Q: What does DFT-r2SCAN give for TaGe [Fm-3m]?
A: The volume is 17.9 Å³ per atom.

Q: What does DFT-r2SCAN give for Ge3Si2C [P3m1]?
A: The lattice constant a is 3.693 Å, the lattice constant c is 18.49 Å, the density is 4.351 g/cm³, the mean distance to the nearest neighbour is 2.189 Å, the shortest distance from Ge to its first shell of neighbours is 2.021 Å and the longest distance from Ge to its first shell of neighbours is 2.458 Å.

Q: What does MACE-MPA-0 (machine-learned potential) give for CrWN2 [Pmm2, orthorhombic] ((001) in-plane biaxial strain of +0.8%)?
A: The energy relative to the unstrained cell is 2.527 meV/atom and the mean in-plane stress, positive in tension is 5.489 GPa.

Q: What does DFT-HSE06 give for Pb6CdSe7 [I4/mmm, tetragonal]?
A: The theoretical band gap is 0.97 eV.

Q: What does DFT-r2SCAN give for Pd5AuAgIn5 [Cm, monoclinic]?
A: The density of states within about 0.4 eV of the Fermi level is 0.342 states/eV per atom.

Q: What does PET-MAD-S 1.6 (machine-learned potential) give for Cu2CdTiSe4 [Fmm2, orthorhombic]?
A: The volume is 23.2 Å³ per atom.

Q: What does r²SCAN+rVV10 give for Zr4SiC5 [R3m, rhombohedral]?
A: The formation energy is 0.17 eV per atom.

Task: estimate the SCAN+rVV10 result for Cu2ZnGeTe4 [C2, monoclinic].
Answer: theoretical band gap 0.00 eV

Task: estimate the DFT-r2SCAN result for magnesium indium selenide [P-42m, tetragonal].
Answer: volume 28.7 Å³ per atom

Q: What does DFT-PBEsol give for Ti3C2Si [P6_3/mmc, hexagonal]?
A: The density of states within about 0.4 eV of the Fermi level is 0.303 states/eV per atom.

Task: estimate the HSE12 result for Ni5GaP [P4/mmm, tetragonal] ((100) in-plane biaxial strain of +1.6%).
Answer: theoretical band gap 0.00 eV

Q: What does PET-MAD-S 1.6 (machine-learned potential) give for Hf5C4O [R-3m] (-2% uniaxial strain along [11-20])?
A: The volume is 12.3 Å³ per atom.

Q: What does DFT-PBEsol give for ilmenite-type ZnSnO3 [R-3]?
A: The formation energy is -1.61 eV per atom.

Task: estimate the rev-vdW-DF2 result for scandium thiophosphate [P-1, triclinic] ((001)-plane biaxial strain: -2.25%, cell clamped out of plane).
Answer: electron effective mass 0.87 electron masses

Task: estimate the DFT-PBEsol result for Cu10AlIn [P-62m].
Answer: density of states within about 0.4 eV of the Fermi level 0.282 states/eV per atom

Task: estimate the PET-OMat-S (machine-learned potential) result for Ag2Ga2SSe3 [P1] (P1 order with 58% unlike pairs).
Answer: formation energy -0.41 eV per atom